Calculated properties

amorphous SiO2 with 4.1 OH per nm², band of the bend of CH bonded to two C and Hf (mixed with the C-C stretch of CH bonded to two C and Hf; the highest in wavenumber of 6 such; 2 modes per cell) at the reacting site after the step O-H* + (O)2Hf(C5H5)(NMe2)* → (O)3Hf(C5H5)* + HNMe2 (earlier: HfCp(NMe2)3 binds at O-H and loses NMe2 as HNMe2, then the grafted group loses NMe2 as HNMe2 to another O-H), 1.5 nm² cell by r²SCAN+rVV10 (remark: not checked against measurements; one small patch, and a learned potential made the glass; the product may have lower forms) -> IIR per cell (E ⊥ surface) 0.1 km/mol
gaseous RhH(PF3)4, name: hydridotetrakis(trifluorophosphine)rhodium by G0W0@ωB97X-D3(BJ)//ωB97X-D3(BJ) (remark: not checked against measurements) -> EB of occupied level 1 (numbered from the HOMO, degenerate levels grouped) 9.4 eV, EB of occupied level 2 (numbered from the HOMO, degenerate levels grouped) 11.5 eV, EB of occupied level 3 (numbered from the HOMO, degenerate levels grouped) 11.9 eV, EB of occupied level 4 (numbered from the HOMO, degenerate levels grouped) 13.8 eV, EB of occupied level 5 (numbered from the HOMO, degenerate levels grouped) 14.5 eV, EB of occupied level 6 (numbered from the HOMO, degenerate levels grouped) 15.2 eV
diamond cubic silicon, Ga_{Si}-Zn_{Si} complex, net magnetization 1 μB (q = 0), 0 μB (q = -1) by HISS -> generalised configuration coordinate offset ΔQ between the 0 and -1 charge states 1.32 amu^½ Å, maximum ionic displacement between the 0 and -1 charge states 0.09 Å
reaction CH* → C* + H* on Si-terminated tetragonal WSi2(112) precovered with 4.8 F per nm², 1.24 nm² of surface per periodic cell by optB88-vdW//rev-vdW-DF2 (remark: the same calculation in rev-vdW-DF2 missed its lab check on clean surfaces' barriers; the surface itself rearranges) -> activation energy (Ea) relative to the adsorbed reactant state 1.82 eV, reverse barrier height, Eb,rev, from products at infinite separation on the surface 0.67 eV, change in apparent activation energy relative to the clean surface, both measured from the gas phase -0.08 eV
amorphous Si₃N₄ slab bearing 4.3 NH₂ and 4.3 NH per square nanometer of surface, etch step (*N)2(*NH)SiF + HF(g) + NH3(g) → (*N)2SiF2 + *NH2 + NH3(g) (HF breaking the Si-N back bond (to *NH), with NH3 as the proton's relay), fourfold-coordinated Si, initially 1.61 Å from F and 1.70/1.78/1.82 Å from its N neighbors, 1.70 Å bond dissociates, 1.16 nm² simulation cell by rev-vdW-DF2//r²SCAN+rVV10 (remark: not checked against measurements; a proton is already shared or passed in the adsorbed state; one patch of a glass that a learned potential made; one site of one small amorphous model; the surface is metastable, as it has a lower form) -> energy of co-adsorption of both molecules prior to reaction (exothermic negative) -1.57 eV
short-circuited TaN(111)/Hf₀.₅Zr₀.₅O₂(001)/TaN(111) capacitor with a polar Pca2_1 film and Ta-terminated electrodes, 8 cation planes thick, ordered alloy, rock-salt TaN strained to fit the film, abrupt single-domain model, polarization counted from cubic fluorite, with 1/2 O removed and 1/2 N added for each outermost cation at its top interface by spin-polarized r²SCAN+rVV10 on geometries relaxed without spin (remark: not checked against measurements; an electrode reconstructed) -> energy difference between polarization states (up minus down) 0.82 J m-2
polar orthorhombic (Pca21) Hf0.5Zr0.5O2 with Y on 12.5% of the cation sites and W on 6.25% of the cation sites, stress-free, one quasi-random Hf13Zr13Y4W2O64 cell, uniform polarization reversal with the polar and spacer layers swapping roles by r²SCAN (remark: the same calculation in r2SCAN+rVV10 missed its lab check; real films switch at far lower fields) -> forward intrinsic coercive field (maximum-slope estimate from the switching path) 10.1 MV/cm, intrinsic coercive field for backward switching, from the steepest slope of the energy path 6.6 MV/cm
cubic yttrium oxide (Ia3̄), Ge_{Y} defect, Y site with O coordination number 6 and average bond distance 2.28 Å, supercell moment 0 μB for charge -1, 1 μB for charge -2, metastable atomic arrangement for charge -1 by HISS (remark: one vibration describes it poorly; such values missed their lab check) -> Huang–Rhys factor in charge state -1, starting from the geometry of charge state -2 62, effective phonon energy at charge -1, -1/-2 configuration coordinate 22 meV, effective phonon energy at charge -2, -1/-2 configuration coordinate 21 meV
initially unpassivated molybdenum (211) surface with nitrogen adsorbed to an areal density of 6.2 atoms/nm², simulation cell with a 0.97 nm² cross-section parallel to the surface by r²SCAN+rVV10 (remark: r2SCAN+rVV10's magnetism here may be an artefact) -> average Bader charge on added N atoms coordinated to 3 Mo -1.28 e, d(N-Mo), mean for added N bonded to 3 Mo 1.981 Å
diamond-cubic germanium, Ga_{Ge}-N_{Ge} complex, at the measured lattice, charge -1, spin 1/2, about C3v symmetry, nucleus: Ge with 4 Ge at 2.45 to 2.46 Å, 9.67 Å from the atom with the most spin, mean of 3 alike by DD-PBE0 on HSE06 geometries (remark: the cell is far too small for this state; sensitive to the k-mesh; rough, as it's sensitive to the k-mesh; the isotropic part lacks core polarization) -> isotropic ⁷³Ge hyperfine constant -7.54 MHz, ⁷³Ge anisotropic hf coupling A_aniso (A∥ = A_iso + 2A_aniso) -0.16 MHz
amorphous In-Ga oxide (In:Ga = 3:1), In atom (bonded to 5 O; 3.42 Å from the defect) at interstitial H (charge +1; as a hydroxyl; nearest metals In at 2.7 Å, In at 2.7 Å, In at 2.8 Å, In at 2.9 Å and In at 3.0 Å) by r²SCAN (remark: such values missed their lab check, which had only other elements; a learned potential made the glass; includes a lasting rearrangement of the glass; the sign means little, as η is near 1) -> quadrupole coupling constant C_Q of ¹¹⁵In 143 MHz, asymmetry ηQ of the quadrupole coupling tensor 0.98
rock-salt MgO supercell with 2 of its 16 Mg atoms replaced by Zn, one quasi-random cell, stress-free, space group Fmmm, pseudocubic axes a ≤ b ≤ c by GGA-PBEsol (remark: not checked against measurements) -> a-axis length 4.218 Å, b 4.218 Å, c 4.218 Å, V per formula unit 18.76 Å³
amorphous In-Ga-Zn-O (In:Ga:Zn = 2:3:1), Ga atom (bonded to 5 O; to 4 O without the defect; 3.73 Å from the defect) at an O vacancy with one H 2.9 Å away (charge -1; as H on metal; the missing O was bonded to 2 In and 2 Ga; the metals nearest to the vacant site are Zn at 0.9 Å, In at 2.2 Å, In at 2.4 Å, Ga at 2.6 Å and Zn at 3.4 Å) by r²SCAN (remark: not checked against measurements; a learned potential made the glass; metals trap two of the electrons, and in HSE06 such forms are almost never as stable as charge +1; without the cell's charged background, about 0.2 eV higher per unit of positive charge; with the core hole its sign may differ) -> initial-state Ga 1s core-level binding energy shift relative to the Ga average in the defect-free film 0.04 eV, initial-state Ga 1s core-level binding energy shift relative to the same atom in the defect-free structure 0.24 eV
reaction Ti(Cp)* → Ti* + (Cp)* on Si/Ti-terminated Ti5Si3(0001) by RPBE//rev-vdW-DF2 (remark: this method puts whole depositions too far uphill; the program warned about an electronic state) -> ΔE of reaction with adsorbates at infinite separation 1.07 eV
boron nitride (BN) (F4̄3m), Be_{B}-Mg_{B} complex, charge -1, spin 1/2, about Cs symmetry, nucleus: B with 4 N at 1.49 to 1.58 Å, 1.49 Å from the atom with the most spin, mean of 2 alike by DD-PBE0 on HSE06 geometries -> isotropic ¹¹B hyperfine coupling constant -19.4 MHz, dipolar hyperfine coupling T of ¹¹B (A∥ = a_iso + 2T) 2.29 MHz, nuclear quadrupole coupling constant of ¹¹B -0.38 MHz, Voronoi spin population of the atom -0.007 electrons
theta-alumina, Hf_{Al}-N_{O} complex, charge -1, spin 1/2, on the Al site with 6 O at a mean 1.93 Å and the O site with 4 Al at a mean 1.93 Å, about Cs symmetry, nucleus: Hf with 1 N at 2.02 Å and 5 O at 2.04 to 2.29 Å, part of the defect and with the most spin by DD-PBE0 on HSE06 geometries -> Voronoi spin population of the atom 0.374 electrons
monoclinic gallium oxide, Be_{Ga}-Zr_{Ga} complex, charge +1, spin 1/2, on the Ga site with 4 O at a mean 1.84 Å and the Ga site with 6 O at a mean 2.00 Å, about C1 symmetry, nucleus: O with 1 Be at 1.60 Å and 2 Ga at 1.83 to 1.94 Å, 2.66 Å from the atom with the most spin by HSE -> ¹⁷O isotropic hyperfine coupling constant -3.28 MHz, ¹⁷O anisotropic HFCC A_aniso (A∥ = A_iso + 2A_aniso) -4.38 MHz, ¹⁷O quadrupole coupling constant 5.56 MHz, asymmetry of the EFG tensor 0.43, Voronoi spin population of the atom 0.023 electrons, Ns↑ − Ns↓ in the atom's PAW sphere 0.001 electrons
amorphous In-Ga-Zn-O (In:Ga:Zn = 1:1:4), O atom (of a hydroxyl; neighbours Zn at 1.97 Å (which has 4 O), Zn at 2.08 Å (5 O), Zn at 2.21 Å (5 O); H at 0.976 Å; 0.98 Å from the defect) at interstitial H (charge +1; as a hydroxyl; nearest metals Zn at 2.4 Å, Zn at 2.5 Å, Zn at 2.5 Å, Zn at 2.7 Å and In at 3.2 Å), broadened by 1 eV, energy scale aligned to the experimental peak of ZnO by r²SCAN with a full core hole (remark: such values missed their lab check; a learned potential made the glass) -> O K-edge onset energy (σ = 0.25 Mb) 533.57 eV, centroid energy of the O K-edge absorption spectrum between 528 and 548 eV 539.11 eV, location of the 1st of 2 maxima in the O K-edge absorption cross-section 536.5 eV, absorption peak position E_peak at the O K edge (peak 2 of 2) 540.2 eV
YAl₃N₄ (Cm), Rh_{Y} defect, ordered compound, μi set to the pure elements by r²SCAN with HSE06 band edges (remark: not checked against measurements) -> midgap formation energy 4.72 eV, stable charge state q at midgap EF 1 e
SiI2N(CH3)2 adsorbed on Mo/Si-terminated tetragonal MoSi2(110) by RPBE//rev-vdW-DF2 (remark: the same calculation in rev-vdW-DF2 missed its lab check; an adsorbate has partly split; some starts fell apart, so it may be short-lived) -> ΔEf (references: CH₄(g), NH₃(g), SiH₄(g), HI(g), H₂(g)) -0.62 eV
OsAl (Pm-3m), free-standing 1.48 nm thick (110) film, 7 atomic layers by RPBE on rescaled r²SCAN geometries -> DOS at EF 0.863 states/(eV atom)
zircon-type hafnium silicate, Fe_{Hf} defect, charge 0, spin 3, about C1 symmetry, nucleus: Hf with 8 O at 2.07 to 2.29 Å, 3.83 Å from the atom with the most spin by r²SCAN on HSE06 geometries (remark: the ground state is unsure) -> Voronoi spin population of the atom -0.010 electrons
SnO₂ (space group P42/mnm) with 1.04% of the O atoms replaced by I (5.7×10²⁰ cm⁻³), periodic array of neutral dopants, undoped r2SCAN lattice, site symmetry m, no SOC by LAK on r²SCAN geometries (remark: the same calculation in HSE06 missed its lab check; another form is close in energy, and other methods may prefer it) -> height of the Fermi level above the valence band top 3.091 eV, blue shift of the absorption edge 1.036 eV, optical effective mass of electrons m*_opt 0.357 m0, unscreened Drude plasma energy 1.49 eV
Al–N bond scission in Al(OH)F(H₂O)-NHAl(OH)₂(H₂O), a molecular model of AlN, via acidic hydrolysis with H₃O⁺ in water, hydrolytic pathway, 1 M etchant, 3 added explicit waters by r²SCAN-D4/SMD//B3LYP-D4 (remark: this method missed its lab check; the change with temperature is unreliable; the metal has fewer neighbors than in many solids, so may react far more easily than its film; the metal may hold too few waters; ωB97M-V's barriers on metals are below measured ones; forms with a further bridge, which can be much lower, were left out) -> log10 of the per-bond transition state theory rate in s⁻¹ at 80 °C in 1 M etchant 2.9, log10 of the per-bond transition state theory rate in s⁻¹ at 160 °C in 1 M etchant 4.7